DFT results

r²SCAN predicts that orthorhombic Al2 Ga1 In1 N1 Sb3 in No. 38 has a density of 4.655 g/cm^3, an average nearest-neighbor distance of 2.331 Å, a unit cell dimension a of 4.365 Å, a b-axis length of 7.161 Å, a cell length c of 14.10 Å and a mean N-site bond distance (CN = 4) of 2.108 Å.

r²SCAN predicts that orthorhombic Al3 As3 Ga1 Sb1 in No. 25 (remark: doubtful) has an average electronic part of the relative permittivity of 9.580 and a directionally averaged long-wavelength refractive index of 3.095.

r²SCAN predicts that orthorhombic Co1 Mn1 Ni1 Pt1 in No. 47 (+1.5% biaxial strain in (001), no Poisson relaxation) has an average nearest-neighbor distance of 2.636 Å, a minimum first-shell distance around Co of 2.636 Å and a largest Co–ligand distance in the first coordination shell of 2.694 Å.

GGA-PBEsol predicts that trigonal B1 Pt1 in No. 164 has a density of states N(E) averaged over approximately E$_F$ ± 0.2 eV of 0.087 states/eV per atom, a directionally averaged bare plasma frequency of 3.176 eV, a ħω_p,ab of 3.608 eV, an ω$_p$ ∥ c of 2.056 eV, a direction-averaged resistivity scaling figure of merit (ρ$_{0λ}$) of 35.03 10⁻¹⁶ Ω m² and a ρ$_{0λ}$ within the basal plane of 26.81 10⁻¹⁶ Ω m².